First-principles data

DFT (r2SCAN) predicts that Ta3AlC2 MAX phase has a DOS near EF (about ±0.4 eV) of 0.171 states/eV per atom.
DFT-PBE gives Cr3SnO (P-4m2, no. 115) a DOS near EF (about ±0.4 eV) of 0.801 states/eV per atom and a highest spin magnetic moment among all atomic sites of 2.721 μB.
MS2 gives Fe9NiPtPd (Pm, no. 6) a DOS near EF (about ±0.4 eV) of 0.726 states/eV per atom, a spin polarization near EF of -56.96 % and a highest spin magnetic moment among all atomic sites of 2.912 μB.
DFT-PBEsol predicts that MoNbTi2O8 (C2/m) (at 4 GPa) has a DOS near EF (about ±0.4 eV) of 0.441 states/eV per atom, a spin polarization near EF of 18.53 % and a highest spin magnetic moment among all atomic sites of 0.584 μB.